DFT results

Within PBEsol on r2SCAN geometries, dissolved Be in Re (rhenium) (P63/mmc, #194) (remark: the same calculation in r2SCAN missed its lab check on differences between solutes) is found to have an equilibrium activation energy for diffusion by the vacancy mechanism, relative to its most stable site of 4.88 eV.
An H atom (neighbours In at 1.75 Å (which has 4 O), In at 2.44 Å (5 O); nearest O at 2.36 and 2.48 Å) at an O vacancy with one H 2.7 Å away (charge -1; as H on metal; the missing O was bonded to 4 In; the metals nearest to the vacant site are In at 1.9 Å, In at 2.3 Å, In at 2.6 Å, In at 2.7 Å and In at 2.8 Å) in amorphous In-Ga-Zn oxide (In:Ga:Zn = 3:1:1) was studied in DFT (r2SCAN) (remark: such values missed their lab check, which had only other elements; a learned potential made the glass; it may ionize in a larger cell; metals trap two of the electrons, and in HSE06 such forms are almost never as stable as charge +1), where its ²H quadrupolar coupling constant (C_Q) equals 0.053 MHz and its EFG asymmetry parameter η equals 0.25.
Within LDA on r2SCAN+rVV10 geometries, a freestanding Hf0.5Zr0.5O2 membrane with (001) faces and 6 cation layers, derived from the polar oIII polymorph (Pca2_1) (polar c axis, alternating Hf and Zr planes, 1 HF adsorbed on each surface per 26 Å² cell, surfaces labeled by the as-cut polarization) (remark: not checked against measurements; the film left that phase as it relaxed, and what it became depends on the search) is found to have a slab energy in excess of the bulk crystal and free HF at 0 K, divided by the total area of both surfaces of 0.099 J/m2 and an energy above the monoclinic bulk (space group P21/c), with HF referenced to the free molecule at 0 K of 71.0 meV per cation.
Within hybrid DFT (HSE06), La on Al's site next to interstitial H in α-Al2O3 (R-3c) (charge 0, spin 1/2, about C1 symmetry, nucleus: H with 2 Al at 1.90 to 2.02 Å, 6 O at 1.97 to 2.15 Å and 1 La at 2.82 Å, part of the defect and with the most spin) (remark: this charge is never the stable one) is found to have a smallest-magnitude principal value of the ¹H hyperfine tensor of 1395 MHz, a median-magnitude eigenvalue of A(¹H) of 1400 MHz and a largest-magnitude principal value of the ¹H hyperfine tensor of 1419 MHz.